DFT results

## Ag2ZnFeF7 [Imma]
r²SCAN+U results
magnetic moment: 0.00 μB/atom

## P4N4F8 [P21/c]
r²SCAN+rVV10 results
mean Bader basin volume (P): 3.0 Å³
mean Bader basin volume (N): 18.9 Å³
mean Bader basin volume (F): 15.5 Å³

## Mg5Pt6Sn [Cmmm]
DFT (r2SCAN) results
formation energy: -0.84 eV/atom

## Ca2AlSi2 [P4/mbm]
DFT (r2SCAN) results
quadrupole coupling size (Al): 2.30 MHz
highest NQR line (Al): 0.690 MHz
field gradient Vzz (Si): -4.04 ×10²¹ V/m²
field gradient's asymmetry (Si): 0.16

## Mg2Sc3VS8 [R-3m]
hybrid DFT (HSE06) results
calculated band gap: 2.12 eV

## Y2MgIr5B2 [P4/mbm]
DFT (r2SCAN) results
unscreened plasma energy of free electrons: 3.53 eV
least unscreened plasma energy over polarisations: 3.31 eV
lowest plasmon: 13.83 eV
sunlight absorbed by an opaque piece: 48 %
daylight through a 10 nm film: 20 %
width of hyperbolic range: 0.00 eV

## KPmO2 [R-3m]
DFT (r2SCAN) results
electron density of states mass: 1.5 m_e
effective density of conduction states at 300 K: 4.8e+19 per cm³
distance to the next conduction band: 2.27 eV
hole mass: 2.5 m_e
hole density of states mass: 5.3 m_e
effective density of valence states at 300 K: 3.1e+20 per cm³

## NaPaI4 [C2/m]
r²SCAN+rVV10 results
sizes of spin moments (with spin-orbit coupling, Pa): 1.50 μB
net spin moment (with spin-orbit coupling): 1.94 μB per formula unit

## Ni6CuZn5 [Immm]
DFT (r2SCAN) results
field gradient Vzz (Cu): -0.78 ×10²¹ V/m²
field gradient's asymmetry (Cu): 0.42
quadrupole coupling size (Cu): 4.13 MHz
highest NQR line (Cu): 2.13 MHz

## cubic perovskite CsCdBr3 [Pm-3m]
r²SCAN+rVV10 results
shear modulus: 15.6 GPa
Young's modulus: 40.2 GPa
Poisson ratio: 0.29
density: 4.86 g/cm³
hydrostatic bulk modulus: 32.0 GPa
universal anisotropy index: 0.22
experiment: CsCdBr3 (hexagonal, P63/mmc): shear modulus 4.5 GPa (G44 = G55 component), density 4.77 g/cm³

## Y5Ru2Rh [I4/mcm]
DFT (r2SCAN) results
permittivity at 633 nm (ε1): 0.74
permittivity at 633 nm (ε2): 22

## ScAgSi [P21/m]
DFT (r2SCAN) results
volume: 17.7 Å³/atom

## KVAsI6 [P312]
r²SCAN+U+rVV10 shifted to the HSE06 gap results
refractive index at long wavelengths: 2.34
electronic permittivity: 5.46
refractive index at 589 nm: 2.57
birefringence at long wavelengths: 0.106
birefringence at 589 nm: 0.173
onset of direct absorption at 1 per μm: 2.64 eV

## Sc5Co4Sn [P4/mmm]
DFT (r2SCAN) results
shear modulus: 56.5 GPa
Young's modulus: 141 GPa
Poisson ratio: 0.25
density: 5.66 g/cm³
hydrostatic bulk modulus: 92.1 GPa
universal anisotropy index: 0.10

## Ni9Sn2Te [P4/mmm]
DFT (r2SCAN) results
field gradient Vzz (Sn): -0.52 ×10²¹ V/m²
field gradient's asymmetry (Sn): 0.00
field gradient Vzz (Te): 4.51 ×10²¹ V/m²
field gradient's asymmetry (Te): 0.00

## GdRu2P2 [I4/mmm]
DFT (r2SCAN) results
colour CIELAB (L*): 74
colour CIELAB (a*): 1
colour CIELAB (b*): 3
colour CIELAB (C*): 3

## Pt6AuSn [P4/mmm]
DFT (r2SCAN) results
reflectance (450 nm): 58 %
reflectance (550 nm): 65 %
reflectance (633 nm): 64 %
reflectance (650 nm): 64 %

## CaPdSn2 [Cmcm]
DFT (r2SCAN) results
mean Bader charge (Ca): 1.38 e
mean Bader charge (Pd): -1.00 e
mean Bader charge (Sn): -0.19 e

## Ti2TaZn [P4/mmm]
DFT (r2SCAN) results
plasma frequency: 3.05 eV
rms Fermi velocity: 2.96 ×10⁵ m/s
resistivity times mean free path: 17.4 ×10⁻¹⁶ Ω m²
lowest plasma frequency: 1.61 eV
highest plasma frequency: 3.55 eV
resistivity times mean free path along best axis: 13.1 ×10⁻¹⁶ Ω m²

## C4H10ClNO [P-1]
r²SCAN+rVV10 results
gap slope with pressure: 49.8 meV/GPa
calculated gap slope with log volume: -0.62 eV
calculated least direct gap slope with log volume: -0.49 eV
hydrostatic bulk modulus: 12.5 GPa

## NaLiTlCl3 [P21/m]
r²SCAN+rVV10 results
energy above hull: 46 meV/atom
cohesive energy: 3.29 eV/atom
density: 3.75 g/cm³
formation energy with spin-orbit coupling: -1.752 eV/atom

## Sr2Ir3PtSb4 [P-4m2]
DFT (r2SCAN) results
nearest neighbours (Ir–Sb): 2.61 Å
nearest neighbours (Pt–Sb): 2.68 Å
nearest neighbours (Sr–Ir): 3.47 Å

## Y2AlSi3 [Fmmm]
DFT (r2SCAN) results
mean Bader charge (Y): 1.58 e
mean Bader charge (Al): 1.14 e
mean Bader charge (Si): -1.43 e

## ZrTiCuIn [P4mm]
DFT (r2SCAN) results
formation energy: -0.20 eV/atom